First-principles data

Q: What does RPBE-D3//r2SCAN+rVV10 give for C2H2 on partially silylated alpha-cristobalite SiO2(101) with 2.4 OSiMe3 and 2.4 OH per nm² (0.61 intact molecules per nm²) (remark: not checked against measurements; one of several forms of this termination; at best metastable, as a reacted form is lower in r2SCAN+rVV10)?
A: The adsorption energy E_ads (negative = exothermic) is -0.30 eV.